Simulation summary

TiHf2NbC4 [P2/m], neutral Hf vacancy (site 2 of 2), 32-atom cell, from the pure elements by r²SCAN+SOC (remark: doubtful: it includes the strain energy of another functional's geometry) => ΔE_f 7.69 eV
Nb2Cr [No. 139], neutral O interstitial, 27-atom cell, Nb-rich by DFT-r2SCAN => ΔE_f -2.25 eV
ordered Sn0.5Ge0.5 [No. 160], neutral Ge self-interstitial, 32-atom cell, Sn-rich by DFT-r2SCAN => ΔE_f 2.83 eV
SrCaZn2As3 [No. 2], neutral Ca monovacancy, 28-atom cell, from the pure elements by SevenNet-0 (machine-learned potential) => ΔE_f 3.16 eV
Ti5V8 [No. 166], neutral Ti monovacancy (12-fold site), 52-atom cell, Ti-rich by DFT (LDA) (remark: doubtful: it includes the strain energy of another functional's geometry) => ΔE_f 2.50 eV
FeGe3 [No. 2], neutral Ge monovacancy (site 2 of 3), 32-atom cell, Fe-rich by DFT-r2SCAN (remark: doubtful) => ΔE_f 0.69 eV
ScHfZr2 [No. 123], neutral antisite Sc on the Hf sublattice, 32-atom cell, from the pure elements by MACE-MPA-0 (machine-learned potential) => ΔE_f -0.11 eV
TaNbRu4Rh2 [No. 25], neutral Nb monovacancy, 32-atom cell, from the pure elements by DFT-r2SCAN => ΔE_f 4.60 eV
RuPtO4 [No. 14], neutral N interstitial, 24-atom cell, from the pure elements by DFT-PBEsol => ΔE_f 3.23 eV
Sc2MnNi2 [No. 12], neutral Mn monovacancy, 30-atom cell, from the pure elements by DFT-HSE06 (remark: doubtful: it includes the strain energy of another functional's geometry) => ΔE_f 1.57 eV
Hf5Rh4Cu [No. 123], neutral antisite Cu on the Rh sublattice (next to 1 Cu, 8 Hf and 5 Rh), 40-atom cell, from the pure elements by MS1 (remark: doubtful: it includes the strain energy of another functional's geometry) => ΔE_f 1.39 eV
MnTe2 (manganese ditelluride) [No. 63], neutral C interstitial, 24-atom cell, Mn-rich by r²SCAN+rVV10 (remark: doubtful: it includes the strain energy of another functional's geometry) => ΔE_f 3.25 eV